## process CBrI$_{3}$(g) + e⁻ → CBrI$_{2}$(g) + I⁺(g) + 2e⁻
B2GP-PLYP-D3(BJ)//ωB97X-D3(BJ) results
remark: this method's mean absolute error is over its lab check's limit
thermochemical threshold at 0 K: 11.94 eV

## gas-phase dissociative ionization e⁻ + Si(vinyl)F → Si(vinyl)⁺ + F + 2 e⁻
CCSD(T)//ωB97X-D3(BJ) results
remark: not checked against measurements
thermochemical threshold at 0 K: 13.10 eV

## dissociative ionization of gaseous Si(GeH$_{3}$)Cl$_{3}$ by electron impact to give SiCl$_{3}$ + GeH$_{3}$⁺ + 2 e⁻
ωB97M-V//ωB97X-D3(BJ) results
remark: not checked against measurements
thermochemical threshold at 0 K: 11.07 eV

## dissociative electron attachment to gas-phase ZnH(SiH$_{3}$) yielding Zn(SiH$_{3}$)⁻ + H
CCSD(T)//ωB97X-D3(BJ) results
remark: not checked against measurements
thermochemical threshold at 0 K: 1.94 eV

## gas-phase dissociative electron attachment e⁻ + Mg(SMe)2 → Mg(SMe)⁻ + SMe
r2SCAN-D4//ωB97X-D3(BJ) results
remark: not checked against measurements
thermochemical threshold at 0 K: 1.81 eV

## gas-phase dissociative ionization e⁻ + PHEt → PH + C2H5⁺ + 2 e⁻
CCSD(T)//ωB97X-D3(BJ) results
remark: not checked against measurements
thermochemical threshold at 0 K: 10.80 eV

## gas-phase ion-pair formation e⁻ + HfCpCl2 → HfCl2⁺ + Cp⁻ + e⁻
ωB97M-V//ωB97X-D3(BJ) results
remark: not checked against measurements
thermochemical threshold at 0 K: 10.42 eV

## gas-phase dissociative electron attachment e⁻ + MoCl2(NCMe) → MoCl(NCMe)⁻ + Cl, NCMe: acetonitrile
r2SCAN-D4//ωB97X-D3(BJ) results
remark: not checked against measurements
thermochemical threshold at 0 K: 3.44 eV

## dissociative electron attachment to gas-phase ZrCl$_{3}$Br yielding ZrCl$_{2}$Br⁻ + Cl
PBE0-D3(BJ)//ωB97X-D3(BJ) results
remark: not checked against measurements; a ground state's spin is unsure
thermochemical threshold at 0 K: 3.52 eV

## dissociative electron attachment to gas-phase SiHClBr yielding SiHBr⁻ + Cl
B2GP-PLYP-D3(BJ)//ωB97X-D3(BJ) results
remark: not checked against measurements
thermochemical threshold at 0 K: 2.08 eV

## dissociative electron attachment to gas-phase SeOBr yielding SeO⁻ + Br
B2GP-PLYP-D3(BJ)//ωB97X-D3(BJ) results
remark: not checked against measurements
thermochemical threshold at 0 K: 0.37 eV

## dissociative electron attachment to gas-phase ZrCl(OH)$_{2}$ yielding Zr(OH)$_{2}$⁻ + Cl
B2GP-PLYP-D3(BJ)//ωB97X-D3(BJ) results
remark: not checked against measurements
thermochemical threshold at 0 K: 4.91 eV

## the gas-phase ion-pair formation e⁻ + TiCl3(NMe2) → TiCl2(NMe2)⁺ + Cl⁻ + e⁻
PBE0-D3(BJ)//ωB97X-D3(BJ) results
remark: not checked against measurements
thermochemical threshold at 0 K: 8.16 eV

## process InCl$_{3}$(g) + e⁻ → InCl$_{2}$(g) + Cl⁺(g) + 2e⁻
B2GP-PLYP-D3(BJ)//ωB97X-D3(BJ) results
remark: not checked against measurements
thermochemical threshold at 0 K: 16.48 eV

## process GeHF$_{2}$Cl(g) + e⁻ → GeHFCl(g) + F⁺(g) + 2e⁻
ωB97M-V//ωB97X-D3(BJ) results
remark: not checked against measurements
thermochemical threshold at 0 K: 22.77 eV

## the gas-phase ion-pair formation e⁻ + SeCl2 → SeCl⁺ + Cl⁻ + e⁻
r2SCAN-D4//ωB97X-D3(BJ) results
remark: not checked against measurements
thermochemical threshold at 0 K: 8.18 eV